Calculated properties

Compound; Space group; Theory; Result
In2Ga2BAlAs6; Cm; LDA; volume 22.1 Å³ per atom
ordered Sc0.5Al0.5N; P4/mmm; PET-OMat-S (machine-learned potential); formation energy -1.44 eV per atom